With r2SCAN, we obtain for AgAu2In [F222, #22] (remark: doubtful: it includes the strain energy of another functional's geometry) an E_mix (ref. Au3In and Ag3In, both I4/mmm) of -43.63 meV per atom.